formula & space group & system & functional & remark & result \\
\hline
the aqueous cleavage of the Si-N bond of SiF3-N(SiH3)2 (a cluster model of silicon nitride) by F⁻ & - & no further explicit waters, etchant at 1 mol/L, associative path & ωB97M-V/SMD//B3LYP-D4 & this method missed its lab check; the change with temperature is unreliable; rough, as its top isn't a saddle; with so few waters the barrier may be far off; ωB97M-V's Si-N barriers are far below those from measured etch rates & overall free-energy barrier ΔG‡ (80 °C, largest climb from the reactants or any earlier minimum) 163.8 kJ/mol; log10 of the Eyring rate constant per bond (s⁻¹) at 80 °C and 1 M etchant -11.4 \\
zinc-blende GaP & F-43m & Cd on Ga's site next to Si on Ga's site, charge 0, Cs symmetry, atom: the defect's Si, with 4 P as neighbours & DFT-r2SCAN & - & ωE (stiffest axis, all other atoms clamped) 388 1/cm; single-atom vibrational frequency along the axis of intermediate stiffness with all other atoms frozen 370 1/cm; single-atom vibrational frequency in the softest direction with all other atoms frozen 362 1/cm \\
ionizing electron–Mn(CF3)(CO)4 collision producing Mn(CF3)(CO)3 + CO⁺ + 2e in the gas phase & - & - & PBE0-D3(BJ)//ωB97X-D3(BJ) & not checked against measurements & 0 K thermochemical limit for the reaction 15.51 eV \\
amorphous oxide with a metal composition of In:Ga:Zn = 5:1:6 & - & Zn atom (bonded to 4 O; 3.77 Å from the defect) at an O vacancy holding one H (charge +1; as H on metal; the missing O was bonded to 2 In and 2 Zn; nearest metals Zn at 1.7 Å, In at 2.0 Å, In at 2.6 Å, Zn at 2.8 Å and Zn at 3.0 Å) & HSE06 on r2SCAN geometries & such values missed their lab check; a learned potential made the glass; the sign means little, as η is near 1 & ⁶⁷Zn NMR quadrupolar coupling parameter C_Q -12.4 MHz \\
cyclo[CCCH2CHCCHCH2CH]* + O* → cyclo[CCCHCH2CHCCHCH]* + OH* on Pt(111) & - & - & optB88-vdW//rev-vdW-DF2 & the same calculation in rev-vdW-DF2 missed its lab check & Ea relative to separately adsorbed reactants 1.55 eV \\
cubic yttrium(III) oxide & - & complex of germanium at the yttrium position and silicon at the yttrium position, charge 0, C1 symmetry, local vibrational mode: the 2nd highest of 4, mainly a stretch of O-Si & RPBE at r2SCAN's lattice & its lab check passed, but had no case like this & wave number within the harmonic approximation 764 1/cm \\
amorphous oxide with a metal composition of In:Ga:Zn = 2:1:3 & - & Zn atom (bonded to 4 O at 1.89 to 2.03 Å), quenched sample no. 6, free of defects & LAK on r2SCAN geometries & such values missed their lab check; a learned potential made the glass & ⁶⁷Zn NMR quadrupolar coupling parameter C_Q 27.1 MHz \\
amorphous In-Zn oxide (In:Zn = 1:3) & - & Zn atom (neighbours O at 1.90, 1.93 and 2.11 Å; H at 1.55 Å; nearest metal Zn at 2.55 Å; 1.55 Å from the defect) at an O vacancy with one H 3.5 Å away (charge -1; as H on metal; the missing O was bonded to 1 In and 3 Zn; the metals nearest to the vacant site are Zn at 1.5 Å, Zn at 2.0 Å, Zn at 2.1 Å, In at 2.1 Å and In at 3.5 Å) & r2SCAN ΔSCF & not checked against measurements; a learned potential made the glass; it may ionize in a larger cell; metals trap two of the electrons, and in HSE06 such forms are almost never as stable as charge +1; without the cell's charged background, about 0.2 eV higher per unit of positive charge & Zn 2p core-level shift (CLS) from the mean Zn binding energy in the pristine film 0.29 eV \\
2H-MoS2 (P63/mmc) substitutionally doped with tantalum to 5.8×10²⁰ cm⁻³ (3.12% of the molybdenum sites) & - & ordered uncharged dopants in a bulk layered crystal, r2SCAN+rVV10-optimized lattice of the undoped material, spin-orbit effects ignored & HSE06 on r2SCAN+rVV10 geometries & not checked against measurements & depth of the Fermi level below the VBM 0.323 eV; conduction band minimum relative to the Fermi level 1.723 eV \\
Pca2₁ HfO2 with Al on 12.5% and Mo on 6.25% of the cation sites & - & no applied stress, one SQS realization with cell contents Hf26Al4Mo2O64 & r2SCAN+rVV10 & not checked against measurements; uncertain, as one strain is very soft & bulk modulus K (VRH) 163 GPa; VRH shear modulus 85 GPa \\
a single Hf adatom on bare MgO(100) & - & - & r2SCAN+rVV10 & this method missed its lab check on barriers; assumes that the spin changes freely along the path & hopping barrier along the easiest diffusion direction 0.845 eV \\
amorphous SiO2 with 4.1 OH per nm² & - & C atom (in a molecule with no bond to the surface; bonded to 3 H and N) of intact adsorbed MeNH2, coverage 0.69 per nm² & HSE06 ΔSCF on r2SCAN+rVV10 geometries & not checked against measurements; one small patch, and a learned potential made the glass; the surface is metastable, as it has a lower form & core-level C 1s binding-energy shift (relative to C bonded to 3 H and N in gaseous MeNH2) 0.14 eV \\
S at the site of a nitrogen dangling bond with three Ga neighbours, near the interface of SiO2 grown on the polar faces of Al0.25Ga0.75N & - & in the Al0.25Ga0.75N, 1.1 Å away from interface 2 with SiO2, nitrogen face (000-1) & DFT-r2SCAN & one site in one model; shallow levels aren't counted; the defect moves or rebonds away from this site & stable charge state q at EF = EV (Al0.25Ga0.75N) 2 e; q (EF at Al0.25Ga0.75N CBM) 0.00 e \\
Al & Fm-3m & kink in the B step (close-packed, with a triangular microfacet) on the (111) surface, unreconstructed, from the vicinal (17 19 9) surface with kinks 12.8 Å apart and terraces 8.2 Å wide, for the Al atom with 10 neighbours within 3.41 Å & DFT-PBEsol & - & outward relaxation perpendicular to the vicinal surface relative to the bulk-terminated position 0.18 Å; average relative bond-length change Δd/d_bulk 0.9 % \\
wurtzite gallium(III) nitride & P6_3mc & complex of beryllium at the gallium position and iron at the gallium position, charge 0, spin 3, about C1 symmetry, nucleus: Fe with 4 N at 1.96 to 1.98 Å, part of the defect and with the most spin & DFT-HSE06 & transition-metal guests' couplings missed their lab check; a state with opposed spins is lower; not HSE06's ground state; the orbital term is left out, and may be large & smallest-magnitude eigenvalue of the iron-57 hyperfine A-tensor -12.8 MHz; ⁵⁷Fe hyperfine coupling constant A2 (principal values A1, A2, A3 in order of magnitude) -12.8 MHz; principal ⁵⁷Fe hyperfine coupling constant of largest magnitude -12.9 MHz; core-electron contribution to the iron-57 contact hyperfine constant -22.9 MHz \\
first intermediate along the pathway for aqueous Hf–O cleavage by H3PO4 in HfO2 modeled as the Hf(OH)2F-OHf(OH)3 cluster & - & 3 further explicit waters, etchant at 1 mol/L, a path on which the metal first binds the new group; at this point: with the bond whole and a new group other than water on the metal & ωB97M-V/SMD//B3LYP-D4 & - & Wiberg bond order between the central Hf and the leaving O 0.91 \\
loss of one O atom from adsorbed HCOOH to the Rh(111) surface, leaving CHOH* and O*, at a PF3 precoverage of 3.0 per nm² & - & lateral cell area: 1.01 nm² & harmonic transition-state theory on rev-vdW-DF2 & this method missed its lab check on clean surfaces' barriers; an adsorbed state may be short-lived; the barrier may be too high, as the path starts above the reactants' lowest state & log10(k_rev/s⁻¹) at 300 °C, per site at unit coverages 5.7 \\
diamond cubic Si & Fd-3m & Sn on Si's site next to interstitial F, net spin 1 μB at charge 0 and 0 μB at charge -1, in a metastable form at charge 0 & DFT-r2SCAN & one charge is never the lowest (negative U); from an extrapolated curve; such values missed their lab check & relaxation energy in charge state 0, from the equilibrium geometry of charge state -1 0.06 eV; electron–phonon coupling strength (Huang–Rhys factor) in charge state 0, from the geometry of charge state -1 2.6 \\
Co at the Σ3 (112)[1-10] symmetric tilt grain boundary in fcc Ir & - & substituting for Ir 0.5 Å from the boundary plane, one solute atom per 0.72 nm² & DFT-r2SCAN & this method missed its lab check & impurity segregation energy with respect to the substitutional position in bulk Ir (negative = attractive) 0.13 eV \\
initially clean Mo(110) with 3.6 N atoms added per nm² & - & recoil ejection of Mo from the surface, 0 K, 0.84 nm² cell, one trajectory: Mo kicked outward along the normal with 11.49 eV, 10 Mo-Mo and 1 Mo-N bonds to the surface, 1.08 Å below the topmost atom & r2SCAN molecular dynamics & - & pull-back force on Mo at 10.65 fs 3.76 eV/Å; pull-back force on Mo at 22.99 fs 2.28 eV/Å; pull-back force on Mo at 36.33 fs 2.32 eV/Å; pull-back force on Mo at 48.32 fs 2.67 eV/Å; pull-back force on Mo at 64.24 fs 2.72 eV/Å; pull-back force on Mo at 81.08 fs 2.91 eV/Å \\
the transition state of the gas-phase silylation Ni(tmeda)Cl2 + SiH2Cl2 → Ni(SiHCl2)(tmeda)Cl + HCl & - & triplet path; tmeda: tetramethylethylenediamine & ωB97X-V & - & magnitude of the imaginary vibrational frequency 170 1/cm; r_Ni–H (extra reactant–reactant bond) 1.93 Å; Mayer bond order of the additional Ni–H bond between the two reactants 0.14; Hirshfeld fragment charge (first reactant) 0.19 e; integrated spin density on the atoms of reactant 1 1.87 \\
β-Ga2O3 & C2/m & Hf on Ga's site next to a vacancy of O, on the Ga site with 6 O neighbours at a mean 2.00 Å and the O site with 3 Ga neighbours at a mean 1.87 Å, net spin 1 μB at charge +2 and 0 μB at charge +1, in a metastable form at charge +2 & HISS & one charge is never the lowest (negative U); the pair isn't bound at some charges; such values missed their lab check & photoluminescence linewidth at 0 K for recombination of a conduction-band electron with the defect in charge state +2 0.55 eV \\
short-circuited RuO2(100)/Hf0.5Zr0.5O2(001)/RuO2(100) capacitor with a polar Pca2_1 film and O-terminated electrodes & - & 8 cation planes thick, ordered alloy, rutile RuO2 strained to fit the film, abrupt single-domain model, polarization counted from cubic fluorite, with 1 O removed for each outermost cation at its top interface, polarized away from the top interface & r2SCAN+rVV10 & the same calculation in HSE06 missed its lab check; an electrode reconstructed; sensitive to spin & Φn (P pointing away from the interface) 2.23 eV; electron Schottky barrier height with polarization pointing toward the interface 1.81 eV; φBp at the interface where P points from the electrode into the film 2.37 eV; Schottky barrier for holes ΦBp (P toward the contact) 2.78 eV \\
Ge(100)-(2×1):H (one H per dimer atom) with 1.6 O per nm² adsorbed & - & reaction O(g) → O(surface), A = 1.28 nm² per surface cell & rev-vdW-DF2//r2SCAN+rVV10 & r2SCAN+rVV10 missed its lab check on metals; a rebuilt layer, which a real surface needn't reach & mean reaction energy between zero coverage and this coverage -5.61 eV \\